Nb5Se4 [I4/m], r2SCAN structure by r²SCAN + SOC + Boltzmann transport with a constant mean free path (remark: the same calculation in r2SCAN missed its lab check) → apparent carrier concentration from the magnitude of the mean Hall coefficient at 295 K 2.13 ×10²² cm⁻³, μ$_{Hall}$/ℓ (T = 295 K, MFP ℓ in nm) 1.37 cm² V⁻¹ s⁻¹
(101)-oriented α-cristobalite SiO$_{2}$ with a single-silanol surface concentration of 4.9 × 10¹⁴ cm⁻², C atom (in C7H11Ru; bonded to 2 H, C and Ru; one of 2 alike) of the adsorbed product of the step O-H* + Ru(EtCp)(dmpd) → O-Ru(dmpd)* + EtCpH (dmpd = 2,4-dimethylpentadienyl), 0.61 nm⁻² coverage by r²SCAN on r²SCAN+rVV10 geometries (remark: the product may have lower forms) → ground-state QTAIM charge of C -0.08 e, q$_{Bader}$(C) with the core hole (hole charge included) -1.17 e, Bader electron gain ΔN of the adsorbate in response to core ionization (overestimates the transferred charge) 0.16, CLS_max − CLS_min for C 1s over like atoms (initial state) 0.19 eV
Ge⁻ production from gas-phase GeN by electron attachment with N atom loss, parent molecule: germanium mononitride by CCSD(T)//ωB97X-D3(BJ) (remark: not checked against measurements) → 0 K thermochemical limit for the reaction 2.16 eV
clean Co(0001), B atom (in BCl; bonded to Cl, and to 3 Co of the surface) of reacted BCl3 (split into BCl (on Co) and 2 × Cl (on Co)), 1.19 nm⁻² coverage by RPBE ΔSCF on r²SCAN+rVV10 geometries (remark: its lab check passed, but had no case like this; other products may be lower) → boron 1s electron binding energy below the Fermi level after calibration against a single experimental peak 189.36 eV
gaseous Ti(OtBu), name: (tert-butoxo)titanium by ωB97M-V//ωB97X-D3(BJ) (remark: not checked against measurements) → VDE (anion) 0.86 eV
gaseous SnCl(NH3), name: amminechlorotin by ωB97M-V//ωB97X-D3(BJ) (remark: not checked against measurements) → adiabatic IP 6.15 eV
CoSi2 [Fm-3m], Mo migration by the vacancy mechanism, on Co's site, paired with a vacancy of Co, rich limits set by the pure elements or spontaneous vacancies, ignoring other compounds by optB86b-vdW on r²SCAN geometries (remark: the same calculation in r2SCAN missed its lab check; a structure wasn't relaxed in its final electronic state; an upper bound; diffusion in real samples may be far faster) → activation energy for diffusion including vacancy formation in the cobalt-rich limit 3.59 eV, activation energy for diffusion including vacancy formation in the silicon-rich limit 2.25 eV
organosilicate glass (SiCOH) with 25% of the bridging O atoms replaced by CH$_{2}$ (Si$_{32}$C$_{16}$O$_{48}$H$_{32}$ supercell), reaction Si-C + H2 → Si-H + H-C of one molecule with one Si-C bond, scissile bond of 1.86 Å chosen to give a low-energy transition structure, attacked Si center bearing 1 O and 3 C, departing C bearing 2 H and 2 Si, angled 99°, 107° and 132° from that bond by r²SCAN+rVV10 (remark: barely checked against measurements; the glass is a bond-switching model; other bonds change too; probably about 0.2 eV too low, to judge by coupled cluster on molecules) → TS energy (relative to the isolated molecule and bare glass) 2.67 eV, E$_{a}$ (from the molecule's lowest state next to the bond) 2.68 eV